Simulation summary

According to r2SCAN+rVV10, a Hf atom (in C6H17HfN2; bonded to H and 2 N, and to 2 O of the surface) of the adsorbed product of the step O-Hf(NEtMe)3* + H2 → O-HfH(NEtMe)2* + HNEtMe (earlier: Hf(NEtMe)4 binds at O-H and loses NEtMe as HNEtMe) on α-cristobalite SiO2(101) with 4.9 single silanols per nm² (coverage 0.61 per nm²) (remark: the product may have lower forms) has an interatomic distance between bonded Hf and H atoms of 1.89 angstrom, a shortest Hf–N bond of 2.01 angstrom, a distance from Hf to its farthest bonded N neighbor of 2.02 angstrom, a shortest Hf–O_surf bond distance of 1.96 angstrom, a d_max(Hf–O_surf) of 2.52 angstrom and a height relative to the topmost heavy atom of the surface before adsorption of 1.3 angstrom.